hexagonal TaCo6GeSi (P-6, No. 174), spins alternating (0001) planes
functional: PBE
remark: doubtful: it includes the strain energy of another functional's geometry
E − E(FM start): 11.42 meV per Co atom

monoclinic Sn2Ag3Cu3 (Pm, No. 6)
functional: PBEsol
enthalpy of formation: 0.1 eV atom⁻¹

orthorhombic SnPbCsI5 (Fmmm, No. 69), +1% uniaxial strain along [010], other dimensions held
functional: PET-OMAD-S (machine-learned potential)
strain energy: 0.414 meV per atom
uniaxial stress σ (positive in tension): 0.334 GPa

rhombohedral Pt3Mg2O8 (R-3m, No. 166), +2% biaxial strain in the (10-10) plane
functional: PBEsol
c: 14.80 Å
density: 8.104 g/cm3
average nearest-neighbour interatomic distance: 2.039 Å
minimum first-shell distance around O: 2.001 Å
longest O–X distance (X = first-shell neighbor): 2.249 Å
relative change in the (10-10) interplanar spacing: -1.465 %

trigonal VZrHfTe6 (P3m1, No. 156)
functional: PBE+D3(BJ)
DOS within ~0.2 eV of EF: 0.490 states/eV per atom
spin polarisation of the electronic states near the Fermi level: 42.18 %
largest on-site spin moment: 1.401 μ_B

cubic TlAgLu2 (Fm-3m, No. 225), at 6 GPa
functional: PBEsol
calculated band gap Eg: 0.0 eV

orthorhombic AlOCl (Pmmn, No. 59)
functional: optB88-vdW
calculated band gap Eg: 5.4 eV

trigonal ordered Hg0.5Zn0.5S (P3m1, No. 156)
functional: SevenNet-l3i5 (machine-learned potential)
incompressibility: 57 GPa